- x = 1.5 composition of a-SiOₓ modeled by Si44O66, reaction Si-O + NH3 → Si-NH2 + H-O of one molecule with one Si-O bond, one typical 1.62 Å bond, attacked Si coordination: 3 O + 1 Si, leaving O coordination: 2 Si, angle at leaving O: 150°: PBE0-D3(BJ) on r2SCAN+rVV10 geometries (remark: barely checked against measurements; the glass is a bond-switching model; probably about 0.2 eV too low, to judge by coupled cluster on molecules) relative TS energy ΔETS (w.r.t. the gas-phase reactant and guest-free glass) 1.95 eV, barrier to reaction from the molecule's energetically most favourable state beside the bond 2.44 eV
- amorphous hydrogenated silicon carbide (a-SiC:H) containing 42 at.% hydrogen (Si40C44H60 model), reaction Si-CH3 + CH3OH → Si-OCH3 + CH4 of one molecule with one Si-CH3 bond, avg. over 3 typical bond sites: rev-vdW-DF2 on r2SCAN+rVV10 geometries (remark: barely checked against measurements; the glass is a bond-switching model; probably about 0.2 eV too low, to judge by coupled cluster on molecules) relative TS energy ΔETS (w.r.t. the gas-phase reactant and guest-free glass) 2.57 eV, barrier to reaction from the molecule's energetically most favourable state beside the bond 2.07 eV
- amorphous-phase As2Se3, reaction As-Se + NH3 → As-NH2 + H-Se of one molecule with one As-Se bond, one bond chosen as representative, 2.42 Å long, coordination 3 Se at the attacked As and 2 As at the leaving Se, angle at that Se 100°: r2SCAN on r2SCAN+rVV10 geometries (remark: barely checked against measurements; a learned potential made the glass; probably about 0.2 eV too low, to judge by coupled cluster on molecules) relative TS energy ΔETS (w.r.t. the gas-phase reactant and guest-free glass) 1.68 eV, barrier to reaction from the molecule's energetically most favourable state beside the bond 1.16 eV
- hydroxylated (101) face of α-cristobalite (SiO2) bearing 4.9 Q³ silanols per nm², etch step (*O)2SiF2 + HCl(g) + NH3(g) → (*O)SiClF2 + *OH + NH3(g) (HCl breaking the Si-O back bond, with NH3 as the proton's relay; once the site has reacted with 1 HF), A_cell = 1.63 nm²: HSE06-D3(BJ)//r2SCAN+rVV10 with a CCSD(T) cluster correction (remark: r2SCAN+rVV10 missed its lab check on barriers; a higher saddle may lie on the way; the saddle covers only a later part of the step) TS energy relative to isolated reactants -0.21 eV
- amorphous-phase Al2SiO5, reaction Al-O + HBr → Al-Br + H-O of one molecule with one Al-O bond, one site picked for a low TS, d(Al–O) = 2.09 Å, CN(attacked Al) = 5 O, CN(leaving O) = 1 Si + 2 Al, angles to the bond at O = 92°, 132°: PBE0-D3(BJ) on r2SCAN+rVV10 geometries (remark: barely checked against measurements; a learned potential made the glass; probably about 0.2 eV too low, to judge by coupled cluster on molecules; the search is unsure in glasses with a metal) relative TS energy ΔETS (w.r.t. the gas-phase reactant and guest-free glass) 0.07 eV, barrier to reaction from the molecule's energetically most favourable state beside the bond 0.70 eV
- amorphous-phase Y2Si2O7, reaction Si-O + HF → Si-F + H-O of one molecule with one Si-O bond, minimum from a search over such bonds: rev-vdW-DF2 on r2SCAN+rVV10 geometries (remark: barely checked against measurements; a learned potential made the glass; probably about 0.2 eV too low, to judge by coupled cluster on molecules; the search is unsure in glasses with a metal; the molecule may have easier ways to react; the attacked bond doesn't fully break) relative TS energy ΔETS (w.r.t. the gas-phase reactant and guest-free glass) 0.17 eV
- amorphous-phase GeSe2, reaction Ge-Se + H2O → Ge-OH + H-Se of one molecule with one Ge-Se bond, one bond chosen as representative, 2.39 Å long, coordination 4 Se at the attacked Ge and 2 Ge at the leaving Se, angle at that Se 78°: r2SCAN+rVV10 (remark: barely checked against measurements; a learned potential made the glass; probably about 0.2 eV too low, to judge by coupled cluster on molecules; the highest of 2 saddles) relative TS energy ΔETS (w.r.t. the gas-phase reactant and guest-free glass) 1.07 eV, barrier to reaction from the molecule's energetically most favourable state beside the bond 1.47 eV
- organosilicate glass (SiCOH) with one methyl group to three Si (modelled as Si30C10O55H30), reaction Si-O + HBr → Si-Br + H-O of one molecule with one Si-O bond, at one 1.62 Å bond picked for a low transition state, with the attacked Si bonded to 4 O, and the leaving O to 2 Si at an angle of 122° to the bond: r2SCAN+rVV10 (remark: barely checked against measurements; the glass is a bond-switching model; probably about 0.2 eV too low, to judge by coupled cluster on molecules; the attacked bond doesn't fully break) relative TS energy ΔETS (w.r.t. the gas-phase reactant and guest-free glass) 0.66 eV, barrier to reaction from the molecule's energetically most favourable state beside the bond 1.10 eV
- amorphous-phase WO3, reaction W-O + HF → W-F + H-O of one molecule with one W-O bond, avg. over 3 typical bond sites: r2SCAN+rVV10 (remark: barely checked against measurements; a learned potential made the glass; its cells are open ones, with large voids; probably about 0.2 eV too low, to judge by coupled cluster on molecules; the search is unsure in glasses with a metal; at some sites the attacked bond doesn't fully break) relative TS energy ΔETS (w.r.t. the gas-phase reactant and guest-free glass) 0.52 eV
- amorphous-phase InGaZnO4, reaction In-O + H2 → In-H + H-O of one molecule with one In-O bond, bond length 2.18 Å (representative site), attacked In bonded to 5 O, leaving O bonded to 1 Ga, 1 Zn and 1 In, angles to the bond 114° and 126°: PBE0-D3(BJ) on r2SCAN+rVV10 geometries (remark: barely checked against measurements; a learned potential made the glass; probably about 0.2 eV too low, to judge by coupled cluster on molecules; the search is unsure in glasses with a metal; reducing the cations instead may be far more favourable) relative TS energy ΔETS (w.r.t. the gas-phase reactant and guest-free glass) 1.63 eV, barrier to reaction from the molecule's energetically most favourable state beside the bond 0.54 eV
- amorphous-phase Ta3N5, reaction Ta-N + NH3 → Ta-NH2 + H-N of one molecule with one Ta-N bond, breaking one 1.97 Å bond, chosen for its low saddle-point energy, between an attacked Ta with 5 N ligands and a leaving N linking 3 Ta at 100° and 135° to the bond: rev-vdW-DF2 on r2SCAN+rVV10 geometries (remark: barely checked against measurements; a learned potential made the glass; other bonds change too; probably about 0.2 eV too low, to judge by coupled cluster on molecules; the search is unsure in glasses with a metal; the attacked bond doesn't fully break) relative TS energy ΔETS (w.r.t. the gas-phase reactant and guest-free glass) 0.54 eV
- amorphous-phase GeSe, reaction Ge-Se + HCl → Ge-Cl + H-Se of one molecule with one Ge-Se bond, one bond chosen as representative, 2.4 Å long, coordination 4 Se at the attacked Ge and 2 Ge at the leaving Se, angle at that Se 98°: PBE0-D3(BJ) on r2SCAN+rVV10 geometries (remark: barely checked against measurements; a learned potential made the glass; probably about 0.2 eV too low, to judge by coupled cluster on molecules; the highest of 2 saddles; a higher saddle may lie on the way) relative TS energy ΔETS (w.r.t. the gas-phase reactant and guest-free glass) 0.84 eV, barrier to reaction from the molecule's energetically most favourable state beside the bond 0.90 eV
- Si(100)-(2×1) surface with every surface dimer terminated by one H per atom, etch step I(g) → I (on its neighbour Si and a further Si), with the surface's Si-Si parted (the first reaction of I• near the Si-Si back bond of (*Si)2(*SiH)SiI), 1.18 nm² slab cell: RPBE//r2SCAN+rVV10 (remark: r2SCAN+rVV10 missed its lab check on barriers; a barrierless path may exist; a lower path may exist; another bond may react more easily; semilocal DFT tends to lower or remove radicals' barriers; the saddle may be that of another motion; without the halogen atom's spin-orbit coupling) transition state energy with respect to the separated reactants 0.36 eV
- anatase TiO2(001) surface hydroxylated with 4.7 singly coordinated (terminal) OH per nm², reaction O-H* + TiBr4 → O-TiBr3* + HBr (first ligand exchange), in-plane supercell area 1.28 nm²: RPBE//r2SCAN+rVV10 (remark: r2SCAN+rVV10 missed its lab check on barriers; a lower path may exist) ETS relative to separated reactants 1.59 eV, reverse activation barrier, largest minimum-to-saddle rise 0.46 eV
- Ge(111), with one H on each top Ge atom, etch step (*Ge)2GeI2 + I(g) → (*Ge)GeI3 + *Ge• (I• breaking the Ge-Ge back bond; once the site has reacted with 1 HI), 1.25 nm² cell: rev-vdW-DF2//r2SCAN+rVV10 (remark: r2SCAN+rVV10 missed its lab check on barriers; its electronic state is in doubt; semilocal DFT tends to lower or remove radicals' barriers; without the halogen atom's spin-orbit coupling) transition state energy with respect to the separated reactants -0.56 eV
- amorphous-phase La2Si2O7, reaction La-O + NH3 → La-NH2 + H-O of one molecule with one La-O bond, breaking one 2.36 Å bond, chosen for its low saddle-point energy, between an attacked La with 7 O ligands and a leaving O linking 3 La at 109° and 110° to the bond: rev-vdW-DF2 on r2SCAN+rVV10 geometries (remark: barely checked against measurements; a learned potential made the glass; other bonds change too; probably about 0.2 eV too low, to judge by coupled cluster on molecules; the search is unsure in glasses with a metal; the attacked bond doesn't fully break) relative TS energy ΔETS (w.r.t. the gas-phase reactant and guest-free glass) 0.39 eV, barrier to reaction from the molecule's energetically most favourable state beside the bond 0.25 eV